Calculated properties

## Si(100)-(2×1), with one Cl on each dimer atom, surface Cl atom (bonded to Si; 1.1 Å below the adsorbate-free surface's top heavy atom) beside intact adsorbed imidazole, coverage 0.85 per nm²
HSE06 ΔSCF on r2SCAN+rVV10 geometries results
remark: a bond of the surface opens
Cl 2p3/2 binding energy (referenced to the vacuum level of the adsorbate-free surface, calibrated to one measured line): 202.73 eV

## a-Al2O3 functionalized with OH at 7.2 groups/nm², Cl atom (bonded to B; accepting an H bond from O; one of 3 alike) of intact adsorbed BCl3, θ = 0.90 nm⁻²
PBEsol ΔSCF on r2SCAN+rVV10 geometries results
remark: its lab check passed, but had no case like this; one small patch, and a learned potential made the glass; the surface is metastable, as it has a lower form; a bond of the surface opens
Cl 2p3/2 binding energy (referenced to the vacuum level of the adsorbate-free surface, calibrated to one measured line): 204.18 eV

## hydroxylated (-111) surface of monoclinic HfO2 with 2.3 terminal and 2.3 bridging OH groups per nm², Cl atom (in ClSi; bonded to Si, and to Hf of the surface) of reacted SiCl2 (split into ClSi (on Hf and O) and Cl (on Hf)), θ = 0.76 nm⁻²
PBEsol ΔSCF on r2SCAN+rVV10 geometries results
remark: its lab check passed, but had no case like this; other products may be lower
Cl 2p3/2 binding energy (referenced to the vacuum level of the adsorbate-free surface, calibrated to one measured line): 204.26 eV

## OH-terminated α-cristobalite SiO2(101) bearing 4.9 single Si–OH groups per square nanometer, Cl atom (in Cl4Si2; bonded to Si; one of 4 alike) of the adsorbed product of the step O-Si(SiCl3)Cl2* + H → O-Si(SiCl3)Cl* + HCl (earlier: Si2Cl6 binds at O-H and loses Cl as HCl; SiCl3 = trichlorosilyl), θ = 0.61 nm⁻²
PBEsol ΔSCF on r2SCAN+rVV10 geometries results
remark: its lab check passed, but had no case like this; the product may have lower forms
Cl 2p3/2 binding energy (referenced to the vacuum level of the adsorbate-free surface, calibrated to one measured line): 205.72 eV

## Ru(0001), with a full layer of H in fcc hollows, Cl atom (bonded to Ru of the surface) of reacted Cl2 (split into 2 × Cl (on Ru)), coverage 0.99 per nm²
RPBE ΔSCF on r2SCAN+rVV10 geometries results
remark: other products may be lower
binding energy of the Cl 2p3/2 photoemission line (zero at the Fermi level, calibrated using one measured line): 196.57 eV